r2SCAN+rVV10 gives Ag₂BaTe₂ (space group P-1) an average Bader volume of Ag of 22.7 Å³, an average Bader volume of Ba of 28.8 Å³ and an average Bader volume of Te of 39.2 Å³.
r2SCAN+rVV10 gives Na₄S₄Th (space group C2/m) an average Bader volume of Na of 10.0 Å³, an average Bader volume of Th of 21.0 Å³ and an average Bader volume of S of 38.7 Å³.
r2SCAN+U gives Ag₂Ni₂O₆Pt (space group C2/m) an average Bader volume of Ag of 17.3 Å³, an average Bader volume of Ni of 7.9 Å³, an average Bader volume of Pt of 12.5 Å³ and an average Bader volume of O of 11.3 Å³.
DFT (r2SCAN) gives MgIr3B2 (space group P6/mmm) an average Bader volume of Mg of 6.1 Å³, an average Bader volume of Ir of 19.3 Å³ and an average Bader volume of B of 6.4 Å³.
r2SCAN+rVV10 gives Cs₅CuO₂Po (space group P4/mmm) an average Bader volume of Cs of 38.8 Å³, an average Bader volume of Cu of 26.1 Å³, an average Bader volume of Po of 64.3 Å³ and an average Bader volume of O of 17.3 Å³.
DFT (r2SCAN) gives Ba4MgAg3 (space group Pmm2) an average Bader volume of Ba of 36.2 Å³, an average Bader volume of Mg of 34.4 Å³ and an average Bader volume of Ag of 42.9 Å³.
r2SCAN+rVV10 gives Sr3In2P4 (space group Pnnm) an average Bader volume of Sr of 19.5 Å³, an average Bader volume of In of 21.4 Å³ and an average Bader volume of P of 34.5 Å³.
DFT (r2SCAN) gives Ge₂PdRh (space group Pmc2₁) an average Bader volume of Rh of 16.6 Å³, an average Bader volume of Pd of 17.0 Å³ and an average Bader volume of Ge of 14.4 Å³.
DFT (r2SCAN) predicts that B₂Mg₂Ni₅Zn (space group P4/mbm) has an average Bader volume of Mg of 5.1 Å³, an average Bader volume of Ni of 13.6 Å³, an average Bader volume of Zn of 12.9 Å³ and an average Bader volume of B of 8.7 Å³.
DFT (r2SCAN) predicts that Au₆CaPd (space group P4/mmm) has an average Bader volume of Ca of 11.3 Å³, an average Bader volume of Pd of 16.0 Å³ and an average Bader volume of Au of 19.6 Å³.
DFT (r2SCAN) gives Hf₃In₂Ti₃ (space group Immm) an average Bader volume of Hf of 22.1 Å³, an average Bader volume of Ti of 15.3 Å³ and an average Bader volume of In of 25.1 Å³.
DFT (r2SCAN) predicts that AlInPt (space group Pnma) has an average Bader volume of Pt of 28.7 Å³, an average Bader volume of In of 17.5 Å³ and an average Bader volume of Al of 6.9 Å³.
r2SCAN+rVV10 predicts that Rb10O3Br4 (space group I4/mmm) has an average Bader volume of Rb of 29.2 Å³, an average Bader volume of O of 20.0 Å³ and an average Bader volume of Br of 49.8 Å³.
DFT (r2SCAN) predicts that La3Pd4Ga4 (space group Immm) has an average Bader volume of La of 21.6 Å³, an average Bader volume of Pd of 23.0 Å³ and an average Bader volume of Ga of 17.2 Å³.
r2SCAN+rVV10 predicts that MnTiTe3 (space group R-3) has an average Bader volume of Mn of 13.2 Å³, an average Bader volume of Ti of 11.1 Å³ and an average Bader volume of Te of 35.8 Å³.
DFT (r2SCAN) gives CuFe₂Pd₆ (space group Fmmm) an average Bader volume of Fe of 10.2 Å³, an average Bader volume of Pd of 15.9 Å³ and an average Bader volume of Cu of 11.0 Å³.